DFT results

When the ruthenium interstitial (Ru_i) in ZrC [Fm-3m] is calculated with optB86b-vdW on r²SCAN geometries (remark: not checked against measurements), the heat of solution of Ru from bulk ruthenium is 7.65 eV. When one H2 molecule in Si3N4 in the amorphous state (most favorable site in one cell, center to nearest glass atom 2.39 Å before insertion, shortest contact after insertion 2.24 Å for H–N) is calculated with r²SCAN on r²SCAN+rVV10 geometries (remark: not checked against measurements; a learned potential made the glass; for the intact gas, which may also react with the glass), the gas insertion energy E_ins (w.r.t. the free gas, negative for binding) is 0.47 eV. When a tungsten dopant on a silicon site (WSi) in Ti5Si3 [P63/mcm] is calculated with PBEsol on r²SCAN geometries (remark: not checked against measurements), the defect formation energy of dissolved W, chemical potentials fixed by bulk W and bulk Si is 3.49 eV. We ran r2SCAN on a chromium dopant on an aluminum site (CrAl) in ScAl3 [Pm-3m] (remark: not checked against measurements) and found that its defect formation energy of dissolved Cr, chemical potentials fixed by bulk Cr and bulk Al is 0.70 eV. When S trapped at a vacancy of N in TiN [Fm-3m] (vacancy creation plus S insertion beside 6 Ti, H2S dissociating to supply S and give off H2, removed N at the pure element's chemical potential) is calculated with PBEsol on rescaled r²SCAN geometries (remark: not checked against measurements), the heat of solution without zero-point correction is 3.46 eV and the solution energy E_sol with r²SCAN ZPE is 3.41 eV. We ran r2SCAN on a zirconium dopant on an aluminum site (ZrAl) in Al3Ti [I4/mmm] (most stable of the symmetry-inequivalent sites) (remark: not checked against measurements) and found that its defect formation energy of dissolved Zr, chemical potentials fixed by bulk Zr and bulk Al is 0.51 eV. We ran r²SCAN+rVV10 on one NO molecule in amorphous carbon-doped silicon oxide (SiCOH) with a methyl/Si molar ratio of one third (represented by Si30C10O55H30) (most favorable site in one cell, center to nearest glass atom 2.87 Å before insertion, shortest contact after insertion 2.79 Å for O–H) (remark: not checked against measurements; the glass is a bond-switching model; the search can miss sites where the gas takes an electron or reacts) and found that its gas insertion energy E_ins (w.r.t. the free gas, negative for binding) is -0.30 eV and its ZPE correction to the solution energy is 0.02 eV. We ran r2SCAN on a single interstitial Al atom in a-Cu50Ta50 (relaxed from the largest voids, site-averaged) (remark: not checked against measurements; a learned potential made the glass) and found that its heat of solution relative to bulk Al is -0.33 eV and its insertion energy at the transition state of the easiest hop, with respect to bulk Al is 0.81 eV. We ran DD-PBE0 on r²SCAN geometries on interstitial Zn in Si-rich a-SiN:H (13 at.% H) (in charge state +1, EF = (E_VBM + E_CBM)/2, averaged over the most favourable site per cell) (remark: not checked against measurements; the glass is a bond-switching model) and found that its solution energy relative to a free Zn atom is 0.98 eV. When molybdenum at a substitutional site (MoCu) in Cu [Fm-3m] is calculated with optB86b-vdW on r²SCAN geometries (remark: not checked against measurements), the heat of solution of Mo from bulk molybdenum is 1.80 eV. When the copper interstitial (Cu_i) in AlTa2C [P63/mmc] is calculated with PBEsol on r²SCAN geometries (remark: not checked against measurements), the heat of solution of Cu from bulk copper is 0.69 eV. We ran PBEsol on rescaled r²SCAN geometries on Cl trapped at a vacancy of Al in Al2Pt [Fm-3m] (Cl coordination: 4 Pt + 6 Al, incl. E_f of the Al vacancy, μ_Cl from Cl2(g), μ_Al from elemental Al) (remark: not checked against measurements) and found that its heat of solution without zero-point correction is 1.96 eV and its solution energy E_sol with r²SCAN ZPE is 1.97 eV.